Calculations on Mg₇Ge₉O₂₄ in No. 1 with HSE06 yield a calculated band-gap energy of 3.48 eV.
With r2SCAN, we obtain for PdAu₆Tl in No. 139 a ρ_calc of 17.26 g/cm^3, a signed distance to the hull of all other phases (positive above) of 29 meV/atom, a cohesive energy Ec of 3.37 eV per atom and a D(EF) of 0.28 per eV per atom.
With an optimally tuned hybrid (PBE-based), we obtain for Cu2MgSiSe3S in Cm a tuned percentage of short-range HF exchange of 26.0 % and a spread Ω of the Wannier function used in the optimal tuning of 3.60 Å².
Calculations on Bi₂CrO₄(SeO₄)₂(011) in No. 15 with r²SCAN+rVV10 (remark: the crystal distorts in a learned potential) yield an E_vac − E_VBM (semilocal DFT) of 7.63 eV and an electron affinity Eea calculated with a semilocal XC functional of 4.91 eV.